Simulation summary

compound; system; method; remark; result
reaction Ru(cymene)(tmm)* → Ru(cymene)* + tmm* on Ru(0001) precovered with 7.5 CO per nm²; 1.59 nm² cell, cymene: p-cymene, tmm: trimethylenemethane; RPBE//rev-vdW-DF2; "the path may rise further; only an estimate, as no saddle converged; the reactant is unbound in this method, so this means little"; forward barrier Ea,fwd, referenced to the adsorbed reactant 1.86 eV
SiH2I2* → SiHI2* + H* on I-precovered Ni/Si-terminated NiSi(111) (5.2 I/nm²); surface cell area 1.16 nm²; optB88-vdW//rev-vdW-DF2; "the same calculation in rev-vdW-DF2 missed its lab check on clean surfaces' barriers; it may split as it lands; the layer rearranges into a higher form than its reference, and a lower one may exist"; forward barrier Ea,fwd, referenced to the adsorbed reactant 0.89 eV
the reaction chd* → cyclo[CH2CHCHCHCHCH]* + H* on Cu(111); chd: 1,3-cyclohexadiene; optB88-vdW//rev-vdW-DF2; the same calculation in rev-vdW-DF2 missed its lab check; "forward barrier Ea,fwd, referenced to the adsorbed reactant 0.84 eV; transition-state energy referenced to the vapor-phase reactant 0.09 eV"
reaction MoH2Cp2* → MoH2(cyclo[CCHCHCHCH])(Cp)* + H* on Mo(110) precovered with 11.4 H per nm²; surface cell area 1.75 nm²; r2SCAN+rVV10//rev-vdW-DF2; "the same calculation in rev-vdW-DF2 missed its lab check on clean surfaces' barriers; an adsorbate's ring lies on the surface, and has nearly left its metal; an adsorbed state may be short-lived; the barrier may be far too high, as the path may not begin at the reactant's lowest pose"; forward barrier Ea,fwd, referenced to the adsorbed reactant 1.19 eV
reaction TaH2(NH2)Cp2* → TaH(NH2)Cp2* + H* on N-terminated ε-TaN(10-11); -; RPBE//rev-vdW-DF2; an H atom lies under the surface at this top, so a lower path may exist; forward barrier Ea,fwd, referenced to the adsorbed reactant 0.78 eV
CH3N* → CH3* + N* step on the (001) face of Al/Cu-terminated η2-CuAl, indexed with b < c < a; -; RPBE//rev-vdW-DF2; -; forward barrier Ea,fwd, referenced to the adsorbed reactant 1.96 eV
elementary step CH3O* → CH3* + O* at the Al/Ru-terminated (110) surface of RuAl; -; r2SCAN+rVV10//rev-vdW-DF2; "the same calculation in rev-vdW-DF2 missed its lab check; the slab's lower magnetic state isn't used"; forward barrier Ea,fwd, referenced to the adsorbed reactant 1.11 eV
the reaction Hf(cyclo[CCHCHCHCH])Cp(NH)* → HfCp(NH)* + cyclo[CCHCHCHCH]* on Hf/N-terminated HfN(100); -; rev-vdW-DF2; this method missed its lab check; forward barrier Ea,fwd, referenced to the adsorbed reactant 1.22 eV
reaction Rh(CH2CHCHCH2)(Cp)* → Rh(CH2CHCCH2)(Cp)* + H* on Rh(211) precovered with 7.9 NH per nm²; surface cell area 1.78 nm²; rev-vdW-DF2; this method missed its lab check on clean surfaces' barriers; "forward barrier Ea,fwd, referenced to the adsorbed reactant 0.74 eV; transition-state energy referenced to the vapor-phase reactant -0.22 eV"
the reaction iPr-amd* → CH3CH(CH3)NC(CH2)NCH(CH3)CH3* + H* on Co/Si-terminated CoSi2(110); iPr-amd: N,N'-diisopropylacetamidinate; rev-vdW-DF2; this method missed its lab check; forward barrier Ea,fwd, referenced to the adsorbed reactant 1.01 eV
surface reaction SiH3Cl* → SiH3* + Cl* over PtSi(011), Si-terminated, axes b < a < c, with a preadsorbed Si density of 15.8 per nm²; surface cell area 1.58 nm²; optB88-vdW//rev-vdW-DF2; "the same calculation in rev-vdW-DF2 missed its lab check on clean surfaces' barriers; the search may have missed a lower arrangement of the layer"; "forward barrier Ea,fwd, referenced to the adsorbed reactant 0.55 eV; transition-state energy referenced to the vapor-phase reactant 0.10 eV"
reaction Al(N(CH3)2)3* → Al(N(CH3)2)2* + N(CH3)2* on Al-terminated θ-CuAl2(001) precovered with 15.9 Al per nm²; surface cell area 1.83 nm²; rev-vdW-DF2; "this method missed its lab check on clean surfaces' barriers; an adsorbed state may be short-lived; the surface itself rearranges"; forward barrier Ea,fwd, referenced to the adsorbed reactant 0.62 eV
the reaction NiH(tmeda)Cl* → Ni(tmeda)Cl* + H* on Al-terminated NiAl(100); tmeda: tetramethylethylenediamine; optB88-vdW//rev-vdW-DF2; the same calculation in rev-vdW-DF2 missed its lab check; forward barrier Ea,fwd, referenced to the adsorbed reactant 0.48 eV
reaction Ir(EtCp)(cod)* → Ir(cod)* + (EtCp)* on Ir(211) precovered with 5.5 H per nm²; 1.82 nm² cell, cod: 1,5-cyclooctadiene; optB88-vdW//rev-vdW-DF2; "the same calculation in rev-vdW-DF2 missed its lab check on clean surfaces' barriers; an adsorbate's ring lies on the surface, and has nearly left its metal; the barrier may be far too high, as the path may not begin at the reactant's lowest pose; DFT didn't follow the whole path"; forward barrier Ea,fwd, referenced to the adsorbed reactant 2.22 eV
reaction Al(CH3)2Cl* → Al(CH3)Cl* + CH3* on Al/Sc-terminated Al3Sc(111) precovered with 2.5 (MeCp) per nm²; surface cell area 2.03 nm²; rev-vdW-DF2; "this method missed its lab check on clean surfaces' barriers; the surface itself rearranges; the layer rearranges into a higher form than its reference, and a lower one may exist; may include a further rebuilding of the surface"; forward barrier Ea,fwd, referenced to the adsorbed reactant 0.59 eV
*SiCl2OH → *SiCl2 + *OH on the Si-terminated (110) facet of Mo5Si3; -; optB88-vdW//rev-vdW-DF2; the same calculation in rev-vdW-DF2 missed its lab check; forward barrier Ea,fwd, referenced to the adsorbed reactant 0.59 eV